Calculated properties

Task: estimate the DFT-r2SCAN result for monoclinic HgAu3LiHf (space group Cm).
Answer: average DOS within approximately ±0.4 eV of the Fermi level 0.349 states/eV per atom, isotropic shear modulus μ (Hill approximation) 24.47 GPa, Hill Young's modulus E_H 66.96 GPa, highest zone-center phonon frequency of the computed cell 381.3 cm⁻¹, isotropic Poisson ratio (VRH) 0.368 and v_L (polycrystal) 2.823 km s⁻¹

Task: estimate the DFT-PBEsol result for LaNdNi4Ge2Sb2 (space group Imma).
Answer: average DOS within approximately ±0.4 eV of the Fermi level 1.073 states/eV per atom, spin polarisation near the Fermi level 49.01 % and largest atomic spin magnetic moment 3.027 μB

Q: What does vdW-DF give for orthorhombic Sn4Cu3AgCa2 (space group C222)?
A: The average DOS within approximately ±0.4 eV of the Fermi level is 0.390 states/eV per atom.

Task: estimate the rev-vdW-DF2 result for Au4Ag4GaSn15 (space group P1).
Answer: average DOS within approximately ±0.4 eV of the Fermi level 0.442 states/eV per atom